Computed values

crystal & case & functional & remark & result \\
\hline
6-atom Ta cluster on bare β-Si3N4(0001) & lowest form found, unreacted with the surface & rev-vdW-DF2 & the same calculation in r2SCAN+rVV10 missed its lab check; an atom lies within the surface; rests on an intact structure that is metastable against reacting with the surface; a cluster reacted with the surface in this method; the surface is metastable, as it has a lower form; the flat form isn't level & E_f/atom, referenced to the bulk metal 0.93 eV; per-atom atomisation energy of the adsorbed cluster into gas-phase atoms, leaving the clean slab 7.32 eV; E_4 + E_2 − EN (adsorbed clusters, N the total number of atoms) -2.03 eV; E_3 + E_3 − EN (adsorbed clusters, N the total number of atoms) -2.04 eV \\
supported Mg3 cluster on low-cristobalite SiO2(101) covered with OSiMe3 at 2.4 groups/nm² and OH at 2.4 groups/nm² & lowest form found, unreacted with the surface & rev-vdW-DF2 & the same calculation in r2SCAN+rVV10 missed its lab check; may include a change of the surface itself; an atom lies within the surface & E_f/atom, referenced to the bulk metal 1.09 eV; per-atom atomisation energy of the adsorbed cluster into gas-phase atoms, leaving the clean slab 0.28 eV \\
GaAs(110)-supported Pd_5 cluster (bare support) & lowest form found, unreacted with the surface & r2SCAN+rVV10 & this method missed its lab check; an atom lies within the surface; a larger cell may hold a lower, longer shape; rests on an intact structure that is metastable against reacting with the surface; this method wrongly makes the bulk metal magnetic & E_f/atom, referenced to the bulk metal 0.56 eV \\
InP(110)-supported Nb_2 cluster (bare support) & lowest form found, including any reaction with the surface & r2SCAN+rVV10 & this method missed its lab check; an atom lies within the surface; the lowest form lies wholly beneath the top layer; it reacts with the surface, and a lower structure may well be missing & E_f/atom, referenced to the bulk metal 0.86 eV; per-atom atomisation energy of the adsorbed cluster into gas-phase atoms, leaving the clean slab 5.90 eV \\
a 4-atom Pd cluster on bare TiC(100) & lowest form found, unreacted with the surface & RPBE & the same calculation in r2SCAN+rVV10 missed its lab check; this method wrongly makes the bulk metal magnetic & E_f/atom, referenced to the bulk metal 0.26 eV \\
2-atom molybdenum cluster on oxygen-covered W(110) (1/2 monolayer, three-fold hollows, 2×1) & lowest form found, including any reaction with the surface & r2SCAN+rVV10 & this method missed its lab check; it reacts with the surface, and a lower structure may well be missing & E_f/atom, referenced to the bulk metal 1.00 eV \\
cluster of 6 Fe atoms on a MoTe2 monolayer & lowest form found, unreacted with the surface & rev-vdW-DF2 & the same calculation in r2SCAN+rVV10 missed its lab check; a larger cell may hold a lower, longer shape & E_f/atom, referenced to the bulk metal 1.94 eV; per-atom atomisation energy of the adsorbed cluster into gas-phase atoms, leaving the clean slab 3.09 eV \\
a 3-atom Fe cluster on bare GaN(10-10) & lowest form found, unreacted with the surface & PBEsol & the same calculation in r2SCAN+rVV10 missed its lab check; a cluster changed between flat and heaped in this method & E_f/atom, referenced to the bulk metal 1.75 eV; per-atom atomisation energy of the adsorbed cluster into gas-phase atoms, leaving the clean slab 3.90 eV \\
Ni_4/ZnO(10-10) (wurtzite, bare surface) & lowest form found, unreacted with the surface & rev-vdW-DF2 & the same calculation in r2SCAN+rVV10 missed its lab check; a cluster changed between flat and heaped in this method; the flat form isn't level & E_f/atom, referenced to the bulk metal 1.55 eV; E_2 + E_2 − EN (adsorbed clusters, N the total number of atoms) 1.01 eV \\
Co_5 supported on non-terminated Si(100) with a p(2×2) buckled-dimer structure & lowest form found, unreacted with the surface & rev-vdW-DF2 & the same calculation in r2SCAN+rVV10 missed its lab check; an atom lies within the surface; rests on an intact structure that is metastable against reacting with the surface & E_f/atom, referenced to the bulk metal 0.46 eV \\